{"formula": "clean TiN(100)", "case": "reaction Mo(CO)6 → Mo(CO)5* + CO* at a full inhibitor layer of thiophene (bound by thiophene → C4H3S* + ½ H2; 3.9 per nm²), 1.78 nm² cell", "xc": "rev-vdW-DF2//r2SCAN+rVV10", "remark": "not checked against measurements; from a constrained structure, not a true saddle; the inhibitors move aside, over an unknown barrier", "ETS − E(separated reactants) [eV]": 2.36, "TS energy on the inhibited surface relative to that on the uninhibited surface, each at its best site [eV]": 2.93}
{"formula": "amorphous Al₂O₃ surface bearing 7.2 OH groups per nm²", "case": "bis(acetylacetonato)dioxomolybdenum adsorbed on a full inhibitor layer of acetylacetone (enol) (bound by Hacac + OH* → C5H7O2* + H2O; 3.6 per nm²), less one molecule per cell,, 1.11 nm² cell, gas at 10 Pa", "xc": "transition-state theory on optB88-vdW//r2SCAN+rVV10", "remark": "not checked against measurements; crowded by its periodic images; one patch of a glass that a learned potential made; the slab has a lower form; with estimated vibrations", "log10 of the equilibrium fractional coverage by the intact molecule at 250 °C, ignoring reactions": -2.2}
{"formula": "tungsten (110) surface with an ordered (2×1) oxygen adlayer in three-fold hollows at half-monolayer coverage", "case": "reaction Ru(EtCp)2 → C14H17Ru* + H* (by C-H scission, on the surface's metal atoms; Ru(EtCp)2 = bis(ethylcyclopentadienyl)ruthenium) at a full inhibitor layer of butanethiol (bound by BuSH → C4H9S* + ½ H2; 5.3 per nm²), 1.70 nm² cell", "xc": "r2SCAN+rVV10", "remark": "not checked against measurements; from a constrained structure, not a true saddle", "ETS − E(separated reactants) [eV]": 6.23, "transition-state energy relative to the adsorbed state [eV]": 6.88, "TS energy on the inhibited surface relative to that on the uninhibited surface, each at its best site [eV]": 6.72}
{"formula": "bare Ru(0001) surface", "case": "reaction HfCl4 → HfCl3* + Cl* at a full inhibitor layer of (dimethylamino)dimethyl(3,3,3-trifluoropropyl)silane (bound by SiMe2(C2H4CF3)(NMe2) → SiC7H15NF3* + ½ H2; 1.9 per nm²), less one molecule per cell,, 1.57 nm² cell", "xc": "optB88-vdW//r2SCAN+rVV10", "remark": "not checked against measurements; the inhibitors move aside, over an unknown barrier", "ΔE, separated reactants → adsorbed products [eV]": -2.66}
{"formula": "SiOCH, modeled as methylated amorphous SiO₂ with 2.8 Si-CH₃ and 1.4 OH per nm²", "case": "reaction O-H* + Si(NCO)4 → O-Si(NCO)3* + HNCO, 1.45 nm² cell, gas at 10 Pa", "xc": "transition-state theory on ωB97M-V//r2SCAN+rVV10", "remark": "r2SCAN+rVV10 missed its lab check on sticking probabilities; one patch of a glass that a learned potential made; the slab may have a lower form", "Arrhenius Ea of the reaction from the adsorbed state at 250 °C [eV]": 1.48, "log10 k_fwd (k_fwd in s⁻¹, adsorbed reactant) at 250 °C": -1.5, "log10 of the rate constant of the reverse reaction in s⁻¹ at 250 °C": -5.4, "log10 of the reaction probability per impingement at T = 250 °C": -12.6}
{"formula": "amorphous HfO₂ surface bearing 6.7 OH groups per nm²", "case": "reaction [C6H6N]* + Hf(OiPr)4 → OiPr* + [C6H6N]Hf(OiPr)3 (Hf(OiPr)4 = tetraisopropoxohafnium) at a full inhibitor layer of aniline (bound by aniline + OH* → C6H6N* + H2O; 4.2 per nm²), 1.19 nm² cell, gas at 10 Pa", "xc": "transition-state theory on r2SCAN+rVV10", "remark": "not checked against measurements; crowded by its periodic images; from a constrained structure, not a true saddle; one patch of a glass that a learned potential made; the separated products may be too high; with estimated vibrations", "log10 of the site-normalised net rate (s⁻¹) at 150 °C, parallel reactions not considered": -12.3, "log10 of the site-normalised net rate (s⁻¹) at 250 °C, parallel reactions not considered": -10.9, "log10 of the site-normalised net rate (s⁻¹) at 350 °C, parallel reactions not considered": -10.0}
{"formula": "bare Cu(111) surface", "case": "reaction Ru(PhEt)(Et-chd) → C16H21Ru* + H* (by C-H scission; Ru(PhEt)(Et-chd) = (1-ethyl-1,4-cyclohexadiene)(ethylbenzene)ruthenium), 1.48 nm² cell", "xc": "r2SCAN+rVV10", "Bader partial charge on the reacting Cu atom in the transition-state structure [e]": 0.16, "Bader partial charge on the reacting C atom in the transition-state structure [e]": -0.08, "Bader partial charge on the reacting H atom in the transition-state structure [e]": -0.17}
{"formula": "a-Si₃N₄ with an areal density of 4.3 per nm² for NH₂ and 4.3 per nm² for NH", "case": "reaction N-H* + Ir(MeCp)(chd) → N-Ir(MeCp)(chd·H)* (Ir(MeCp)(chd) = (1,3-cyclohexadiene)(methylcyclopentadienyl)iridium), 1.16 nm² cell, gas at 10 Pa", "xc": "transition-state theory on r2SCAN+rVV10", "remark": "this method missed its lab check on sticking probabilities; its edge-sharing tetrahedra may be unusually reactive; one patch of a glass that a learned potential made; the product can fall back, so it assumes a further step that takes 1 s; the saddle may be that of another motion; the slab has a lower form; with estimated vibrations", "log10 of the site-normalised net rate (s⁻¹) at 150 °C, parallel reactions not considered": -16.7, "log10 of the site-normalised net rate (s⁻¹) at 250 °C, parallel reactions not considered": -15.9, "log10 of the site-normalised net rate (s⁻¹) at 350 °C, parallel reactions not considered": -15.8, "log10 of the site-normalised net rate (s⁻¹) at 450 °C, parallel reactions not considered": -15.7}
{"formula": "bare Mo(110) surface", "case": "reaction MoCl5 → MoCl4* + Cl* at a full inhibitor layer of (dimethylamino)dimethyl(3,3,3-trifluoropropyl)silane (bound by SiMe2(C2H4CF3)(NMe2) → SiC7H15NF3* + ½ H2; 2.0 per nm²), less one molecule per cell,, 1.54 nm² cell", "xc": "rev-vdW-DF2//r2SCAN+rVV10", "remark": "not checked against measurements; other bonds change too", "ΔE, separated reactants → adsorbed products [eV]": -7.12}